Computed values

r2SCAN gives interstitial N at the Σ11 (113)[1-10] symmetric tilt grain boundary in fluorite NiSi2 (one solute atom per 0.72 nm²) (remark: not checked against measurements) a segregation energy from an interstitial site in bulk NiSi2 (negative if bound) (most stable site) of -1.74 eV.